Simulation summary

With LC-ωPBE-D3(BJ)/SMD//B3LYP-D4 with no outer waters and a literature proton hydration energy, we obtain for the aqueous equilibrium [Sb(C6H6O7)(OH)] + H2O ⇌ [Sb(C6H4O7)(H2O)2]⁻ + H⁺ (ligand, in any protonation state: citrate) (remark: the same calculation in ωB97M-V/SMD missed its lab check; the method's mean absolute error on like measurements is 4.1 log units) a −log Ka at 25 °C of 8.4. With PBE0-D3(BJ)/SMD//B3LYP-D4 with 12 explicit outer waters, we obtain for the loss of H⁺ from [Cd(H₃SiO₄)(H₂O)₅]⁺ to give [Cd(H₃SiO₄)(OH)(H₂O)₄] in water (ligand, in any protonation state: silicate) (remark: the same calculation in ωB97M-V/SMD missed its lab check; the method's mean absolute error on like measurements is 2.2 log units) a −log Ka at 25 °C of 9.1.